Computed values

r2SCAN on HSE06 geometries predicts that the F_i–Ge_Si complex in alpha-quartz silicon dioxide (charge 0, spin 1/2, about C1 symmetry, nucleus: Si with 4 O at 1.60 to 1.67 Å, 1.67 Å from the atom with the most spin) (remark: HSE06, which gave the structure, may spread the hole too far; the isotropic part lacks core polarization) has a ²⁹Si isotropic hf coupling (A_xx + A_yy + A_zz)/3 of 26.0 MHz and an axial component b of the ²⁹Si hyperfine tensor (A∥ = a + 2b) of -0.57 MHz.
RPBE ΔSCF on r2SCAN+rVV10 geometries predicts that a Si atom (bonded to 4 C) of intact adsorbed SiMe4 on clean RuAl(110) slab (at a coverage of 1.00/nm²) (remark: not checked against measurements; the hole is probably overscreened in this small cell) has a core-level Si 2p3/2 binding-energy shift (relative to Si bonded to 4 C in gaseous SiMe4, after adding the adsorbate-free surface's work function) of -0.73 eV.